{"compound": "wurtzite gallium nitride", "space_group": "P63mc", "system": "Mn-Cd pair (MnGa–CdGa), charge 0, spin 3/2, about Cs symmetry, nucleus: Ga with 4 N at 1.89 to 2.01 Å, 3.24 Å from the atom with the most spin, mean of 2 alike", "method": "DD-PBE0 on HSE06 geometries", "remark": "the isotropic part lacks core polarization", "Fermi contact term for ⁶⁹Ga [MHz]": 24.8, "dipolar hyperfine coupling T(⁶⁹Ga) (A∥ = A_iso + 2T) [MHz]": 1.54}